| crystal | space group | system | method | remark | substitution energy [eV] |
|---|---|---|---|---|---|
| WSiC2 | P6_3mc | substitutional Cr impurity at the W site (CrW), 1/8 substitution | r2SCAN | doubtful | -0.41 |
| 6H-SiC | P63mc | Ga substituting for Si (site 3 of 3), 1 in 24 | RPBE | doubtful: it includes the strain energy of another functional's geometry | 2.53 |
| C15 Pd2Ca | - | substitutional Ni impurity at the Pd site (NiPd), 1/16 substitution | PBEsol | doubtful: it includes the strain energy of another functional's geometry | 0.85 |
| ordered Ge0.5Si2.5N4 | I-4 | substitutional C impurity at the N site (CN) (next to 1 Ge and 2 Si), 1/16 substitution | PBE+D3(BJ) | doubtful: it includes the strain energy of another functional's geometry | 2.85 |
| Ga4NAs2Sb | Pmm2 | substitutional Pb impurity at the Ga site (PbGa) (next to 2 N), 1/16 substitution | r2SCAN | - | 0.10 |
| ordered AlAs0.75Sb0.25 | Pmm2 | substitutional Bi impurity at the Sb site (BiSb), 1/4 substitution | PBEsol | - | 0.55 |
| ordered Ge0.625Si0.375 | P1 | substitutional In impurity at the Si site (InSi) (site 3 of 3), 1/12 substitution | optB86b-vdW | doubtful: it includes the strain energy of another functional's geometry | 0.87 |
| La3Cs3Si2I4 | Cc | substitutional Hf impurity at the La site (HfLa) (site 1 of 3), 1/6 substitution | PET-OMat-S (machine-learned potential) | - | 2.26 |
| Hg2CdTe3 | P3m1 | substitutional Br impurity at the Te site (BrTe) (next to 4 Hg), 1/12 substitution | LDA | doubtful | -0.11 |
| β-SrSi2 | - | substitutional Ba impurity at the Sr site (BaSr), 1/10 substitution | rSCAN | doubtful: it includes the strain energy of another functional's geometry | 0.19 |
| Cu2FeGeS4 | I-42m | Ga substituting for Ge, 1 in 4 | PBEsol | - | -0.80 |
| MnMgSeTe | Pm | substitutional Bi impurity at the Mn site (BiMn), 1/8 substitution | RPBE | doubtful: it includes the strain energy of another functional's geometry | 1.36 |
| Si | R-3m | substitutional P impurity (PSi), biaxial ε_∥ = -2.4% on (111), doping level 1/32 | PBE | - | 0.03 |
| Zn3HgS2Te2 | P3m1 | substitutional I impurity at the Te site (ITe) (site 1 of 4), 1/12 substitution | LDA | doubtful: it includes the strain energy of another functional's geometry | 0.24 |
| VNbN2 | Pmm2 | substitutional Cr impurity at the vanadium site (Cr_V), 1/8 substitution | PET-OMat-S (machine-learned potential) | - | 1.48 |
| ordered Ge0.4Si0.6 | C2/m | substitutional In impurity at the Ge site (InGe) (next to 3 Ge and 1 Si), 1/12 substitution | r2SCAN | - | 0.91 |
| TiGeSi | Fdd2 | substitutional Ga impurity at the Si site (GaSi), 1/12 substitution | LDA | doubtful: it includes the strain energy of another functional's geometry | 0.26 |
| CdS | P6_3mc | substitutional Se impurity at the S site (SeS) (site 2 of 4), 1/24 substitution | PBE | - | 0.10 |
| BN | Cmc21 | Si substituting for N, under +1% of biaxial strain in the (11-20) plane, 1 in 16 | PBEsol | - | 11.14 |
| Ca3GeO | Imma | Bi substituting for Ge, 1 in 6 | vdW-DF-cx | doubtful: it includes the strain energy of another functional's geometry | -0.06 |
| cubic GaN | - | substitutional Sn impurity at the Ga site (SnGa), 1/16 substitution | MACE-MPA-0 (machine-learned potential) | - | 1.80 |
| Ti3CN2 | P-1 | substitutional As impurity at the N site (AsN) (site 3 of 3), 1/12 substitution | r2SCAN | doubtful: two programs disagree under PBEsol | 5.32 |
| VFeN2 | P-4m2 | Cr substituting for V, 1 in 8 | PET-OMat-S (machine-learned potential) | - | 0.78 |
| Al5Co4Ti3 | Pm | substitutional Hf impurity at the Ti site (HfTi) (site 3 of 3), 1/6 substitution | PBEsol | - | 0.22 |